Task: estimate the a search for hops corrected in HSE06 (with a learned potential, which alone relaxed some or all structures) result for MgSnF₄ [C2, No. 5] (ion: F, by: vacancy, directions: 1).
Answer: HSE06 hybrid-functional diffusion barrier of fluorine vacancies along the easiest route 0.34 eV

Task: estimate the HSE06 (on a learned potential's structures, which DFT didn't relax again where its forces were small, with any size correction from that potential's own relaxations, and in HSE06's lattice) result for SrPdF₄ [I4/mcm, No. 140] (ion: F, by: vacancy, directions: 1).
Answer: HSE06 hybrid-functional diffusion barrier of fluorine vacancies along the easiest route 0.312 eV